- LiNbO3-type MgSiO₃: DFT-PBEsol long-wavelength refractive index (mean over directions) 1.831, birefringence (extraordinary less ordinary index) 0.008 [measured: MgSiO3 (clinoenstatite): refractive index 1.654 (at 589 nm, single listed index); MgSiO3 (enstatite, Pbca): size of the birefringence 0.01 (at 589 nm)]
- TiV2MoO6 in R3, +2.4% biaxial strain in the (11-20) plane, other dimensions held: DFT-r2SCAN (remark: doubtful) lowest optical phonon at the zone centre (negative if imaginary) -895.8 cm⁻¹
- monoclinic Cr2 N6 Ti3 V1 in No. 12: DFT-PBEsol (remark: doubtful) bulk modulus 294 GPa
- LaPdIrGe2 in I-4m2: DFT-HSE06 formation energy -0.89 eV per atom
- SnWS2Te2 in P3m1: r2SCAN+rVV10 (remark: without LO-TO splitting) highest zone-center phonon frequency 378 cm⁻¹
- trigonal Al3 As1 Ga3 N5 in No. 156: DFT-r2SCAN density of states within about 0.4 eV of the Fermi level 0.090 states/eV per atom
- TiPd7 in I4/mmm: EAM (force field) lowest optical phonon at the zone centre (negative if imaginary) 88.75 cm⁻¹
- orthorhombic ordered PtSi₀.₂₅Ge₀.₇₅ in No. 25: DFT-r2SCAN formation energy 0.35 eV per atom
- Cs2TlVSe4 in I-42m: mBEEF computed band gap 1.94 eV
- Ir4Ni in Immm: DFT-HSE06 bulk modulus 362 GPa
- MgZn2SSe2 in Cmc21: DFT-r2SCAN mean electron effective mass 0.18 electron masses
- V3Mo2 in R-3m: SevenNet-0 (machine-learned potential) formation energy -0.13 eV per atom